IrF adsorbed on Ir(211) with an B precoverage of 16.4 nm⁻² (slab area 1.09 × 10⁻¹⁴ cm² per cell) was studied in rev-vdW-DF2, where its shortest Ir-B distance (adsorbate Ir, surface B) equals 2.02 angstrom, its shortest Ir-Ir bond length at the adsorbate/surface interface equals 2.76 angstrom and its d_Ir–F of the adsorbed species equals 1.90 angstrom.